Calculated properties

Calculations on NaPoSeS (#13) (superlattice period 2 + 2) with PET-MAD-S 1.6 (machine-learned potential) yield a formation energy of -0.62 eV per atom. Calculations on AgCu2 (Cmcm) with r²SCAN yield a density of states within about 0.4 eV of the Fermi level of 0.271 states/eV per atom.